The initial uptake of RuO4 after the inhibitor trimethoxy(phenyl)silane (100 Pa; a layer with a one-molecule gap in each cell wherever it stays) on pair of bare Cu(111) and, as its reference, amorphous SiO$_2$ with 4.1 OH/nm² (precursor at 10 Pa) was studied in transition-state theory on rev-vdW-DF2//r2SCAN+rVV10 (no better than guessing on published processes) (remark: this method missed its lab check on sticking probabilities; first steps on ideal surfaces, not a film's selectivity; one patch of a glass that a learned potential made; the limits are for a further step that takes 1 s or no time; the slab has a lower form; this approach missed its lab check on selectivity; uptake on Cu(111) may be too high), where its lower limit of log10 of the uptake rate on Cu(111) over that on SiO2 (150 °C) equals 12.2, its lower limit of log10 of the uptake rate on Cu(111) over that on SiO2 (250 °C) equals 10.7, its lower limit of log10 of the uptake rate on Cu(111) over that on SiO2 (350 °C) equals 9.6, its upper limit of log10 of the uptake rate on Cu(111) over that on SiO2 (150 °C) equals 24.7, its upper limit of log10 of the uptake rate on Cu(111) over that on SiO2 (250 °C) equals 23.1 and its upper limit of log10 of the uptake rate on Cu(111) over that on SiO2 (350 °C) equals 21.9.